formula  space group  system  method  remark  result
HfRuTi₂O₈  P422, #89  -  hybrid DFT (HSE06)  doubtful: the step to a band edge, which was taken from another method's bands, may not hold here  computed lowest direct band-gap energy E_dir 2.164 eV
TaNb4N5  Cm  -  DFT (PBE)  -  electronic density of states near the Fermi level (within about 0.2 eV) 0.097 states/eV per atom
AlCu  P6̄m2, #187  ε_biax = +2.4% in the (0001) plane, all other strains zero  DFT (LDA)  -  frequency of the lowest Γ-point optical mode (negative values denote imaginary frequencies) 176.0 cm-1
ZnSiBi₂  P3m1, #156  -  DFT (PBE)  -  formation energy per atom 0.27 eV atom⁻¹
ZnGeN₂  P3m1, #156  ε_biax = +2.25% in the (0001) plane, all other strains zero  PET-OMat-S+D3(BJ) (machine-learned potential)  -  frequency of the lowest Γ-point optical mode (negative values denote imaginary frequencies) 123.8 cm-1
Sc7AlN8  Fmm2  -  DFT (LDA)  doubtful: it includes the strain energy of another functional's geometry  formation energy per atom -2.13 eV atom⁻¹
GeO2  Pa-3  at 12 GPa  rigid-ion Morse (force field)  -  frequency of the lowest Γ-point optical mode (negative values denote imaginary frequencies) 190.0 cm-1
chalcopyrite LiInS₂  I4̄2d, #122  -  SCAN  -  hole conductivity effective mass (directional harmonic mean) 0.613 m_0